Calculated properties

compound & symmetry & system & method & remark & calculated bandgap of the photodiode absorber [eV] \\
\hline
Y3GaO6 & Cmc21 & - & HSE06, with r²SCAN's spin-orbit correction & - & 5.48 \\
ZnGa$_{2}$TeSe$_{3}$ & P2/m & - & HSE06, with r²SCAN's spin-orbit correction & - & 1.13 \\
Cs$_{2}$Se$_{3}$ & Cmc2$_{1}$ & wavelength: 670, thickness: 2000, diameter: 20, bias: 3, gap: HSE06, bands: semilocal, shift: 0.5 & HSE06, with r²SCAN's spin-orbit correction and a shift set by hand & with an input set by hand & 2.13 \\
anticotunnite rubidium sulfide & - & wavelength: 266, thickness: 1000, diameter: 30, bias: 2, gap: G0W0, bands: semilocal & G0W0 from r²SCAN, with r²SCAN's spin-orbit correction & - & 4.06 \\
NbSeSCl$_{2}$ & P-1 & - & HSE06, with r²SCAN's spin-orbit correction & - & 2.27 \\
Ag2AsS2 & Pc & - & HSE06, with r²SCAN's spin-orbit correction & - & 1.32 \\
AcAlO$_{3}$ & Pm-3m & - & HSE06, with r²SCAN's spin-orbit correction & - & 5.45 \\
Ba2Si3O8 & P21/c & - & HSE06, with r²SCAN's spin-orbit correction & - & 6.30 \\
stannite-type Cu$_{2}$ZnSiTe$_{4}$ & - & - & HSE06, with r²SCAN's spin-orbit correction & - & 0.95 \\
Ag2GeTe2S & Cmc21 & - & HSE06, with r²SCAN's spin-orbit correction & - & 0.65 \\
MgAl2O4 spinel & Fd-3m & - & HSE06, without spin-orbit coupling & - & 7.18 \\
Hg$_{3}$ZrS$_{2}$Cl$_{6}$ & P2$_{1}$/c & - & HSE06, with r²SCAN's spin-orbit correction & - & 3.90 \\
LuAl3C3 & P63/mmc & - & HSE06, with r²SCAN's spin-orbit correction & - & 0.69 \\
lanthanum oxybromide (LaOBr) & P4/nmm & - & HSE06, with r²SCAN's spin-orbit correction & - & 5.16 \\
MgHgTe$_{2}$ & R3m & wavelength: 355, thickness: 2000, diameter: 80, bias: 5, gap: HSE06, bands: hse06 & HSE06, with r²SCAN's spin-orbit correction & - & 0.75 \\
MgZrN$_{2}$ & I4$_{1}$/amd & - & HSE06, with r²SCAN's spin-orbit correction & - & 1.57 \\
Rb2S5 & P212121 & - & HSE06, with r²SCAN's spin-orbit correction & - & 2.72 \\
AuScS2 & R-3m & - & HSE06, with r²SCAN's spin-orbit correction & - & 2.06 \\
potassium plumbate (K$_{2}$PbO$_{3}$) & Cmc2$_{1}$ & - & HSE06, with r²SCAN's spin-orbit correction & - & 2.75 \\
Bi$_{2}$MgSe$_{4}$ & R-3m & - & HSE06, with r²SCAN's spin-orbit correction & - & 0.54 \\
low-temperature germanium disulfide & Fdd2 & - & HSE06, with r²SCAN's spin-orbit correction & - & 3.52 \\
NbSe$_{2}$Cl$_{2}$ & P-1 & - & HSE06, with r²SCAN's spin-orbit correction & - & 1.87 \\
BaGeTeO$_{6}$ & P312 & wavelength: 355, thickness: 2000, diameter: 50, bias: 3, gap: HSE06, bands: semilocal & HSE06, with r²SCAN's spin-orbit correction & - & 5.06 \\
BaAg$_{2}$SnS$_{4}$ & I222 & - & HSE06, with r²SCAN's spin-orbit correction & - & 1.38 \\